First-principles data

Co8 Nb1 Ta2 Ti1 [P3m1, #156] was studied in DFT (r2SCAN) (remark: doubtful), where its electronic density of states near the Fermi level (within about 0.4 eV) equals 1.264 states/eV per atom, its spin polarization P close to the Fermi level equals -20.49 % and its largest atomic spin magnetic moment equals 1.443 Bohr magnetons. Ir1 Si1 Ta1 [Pnma, #62] was studied in SCAN, where its electronic density of states near the Fermi level (within about 0.4 eV) equals 0.272 states/eV per atom. Neutral $\mathrm{Va_{Se}}$ (site 1 of 4) in Nb1 Se8 Ta1 W2 [Pmm2, #25] (24 atoms/cell) was studied in rev-vdW-DF2, where its electronic density of states near the Fermi level (within about 0.4 eV) equals 0.240 states/eV per atom. Within DFT (PBE), $\mathrm{Cl_{O}}$ in delafossite PdCoO$_2$ (1-in-14 replacement) is found to have an electronic density of states near the Fermi level (within about 0.4 eV) of 0.395 states/eV per atom.